At the PBE level, the (B, Y)-codoped Σ5(310) GB in Ag shows a GB energy of -0.479 J/m^2, a work per unit area to separate the interface into two free surfaces of 1.72 J/m^2, a segregation energy for the most loosely bound solute of -0.512 eV and a grain-boundary expansion eGB of 1.23 Å. At the DFT code (PBE) level, the Pt Σ11(113) GB with B solute shows a GB energy of 0.173 J/m^2, a segregation energy for the most loosely bound solute of -0.380 eV and a grain-boundary expansion eGB of 0.314 Å. According to our DFT code (PBE), W Σ5(210) GB + 2B has a GB energy of -2.60 J/m^2, a work per unit area to separate the interface into two free surfaces of 5.28 J/m^2 and a grain-boundary expansion eGB of 0.734 Å. According to our DFT code (PBE), Ti Σ7(21-30) grain boundary with two Ni atoms has a GB energy of -0.286 J/m^2 and a mean solute segregation energy of -1.03 eV per solute. At the PBE level, W Σ3(112) with C shows a GB energy of -0.367 J/m^2, a segregation energy for the most loosely bound solute of -1.65 eV and a grain-boundary expansion eGB of 0.306 Å. At the DFT code (PBE) level, the B-doped Cu Σ5(310) grain boundary shows a GB energy of -0.072 J/m^2, a mean solute segregation energy of -1.25 eV per solute, a segregation energy for the most loosely bound solute of -1.25 eV and a grain-boundary expansion eGB of 0.480 Å. At the VASP (PBEsol) level, the (B, Zr)-codoped Σ5(310) GB in Rh shows a GB energy of -0.217 J/m^2, a mean solute segregation energy of -1.31 eV per solute and a grain-boundary expansion eGB of 1.24 Å. According to PBE, the Be-doped Ag Σ5(310) grain boundary has a GB energy of -0.069 J/m^2, a work per unit area to separate the interface into two free surfaces of 1.76 J/m^2, a segregation energy for the most loosely bound solute of -1.01 eV and a grain-boundary expansion eGB of 0.537 Å.